Simulation summary

- WNiSrBaO6 (space group No. 216): PBE largest atomic spin magnetic moment 1.602 μ_B